Simulation summary

DFT (PBEsol) predicts that K2Cd2STe2 (C2/m) has an effective mass of electrons of 0.18 m0.
PET-MAD-S 1.6 (machine-learned potential) gives In2TeSe (R-3m, #166) a stiffness matrix element C44 of 20.41 GPa, a Poisson's ratio ν_H in the Hill approximation of 0.325, an isotropic aggregate V_P of 3.268 km s⁻¹, a polycrystalline shear wave velocity of 1.665 km s⁻¹ and an elastic Debye temperature θ_D of 183.5 K.
r2SCAN meta-GGA gives a neutral Pd vacancy (site 3 of 5) in Sc3NbPd12 (P4/mmm) (32-atom cell) an electronic density of states near the Fermi level (within about 0.4 eV) of 0.344 states/eV per atom.
r2SCAN+rVV10 predicts that the Sc-Mn-Al compound Sc2Mn3Al (R-3m, #166) has an electronic density of states near the Fermi level (within about 0.4 eV) of 0.838 states/eV per atom.
DFT-LDA predicts that the (100) surface plane of ZrNbSb (zirconium niobium antimonide) (Pnma, #62) (14.7 Å film) (remark: doubtful: it includes the strain energy of another functional's geometry) has a surface energy of 2.29 J/m².
r2SCAN meta-GGA predicts that neutral antisite Cu on the Y sublattice (18-fold site) in Y-Pt-Cu compound Y2Pt5Cu5 (Pmmm, #47) (24-atom cell) has an electronic density of states near the Fermi level (within about 0.4 eV) of 0.422 states/eV per atom.
HSE06 hybrid DFT gives the (100) surface plane of CASN (P2_1, #4) (14.7 Å film) a CBM depth below vacuum of 0.98 eV.
PET-OMAD-S+D3(BJ) (machine-learned potential) gives a neutral Se-on-S antisite (next to 3 Ge) in SnGeS2Se2 (P3m1) (24-atom cell, from the pure elements) a defect formation enthalpy ΔH_f of 0.25 eV.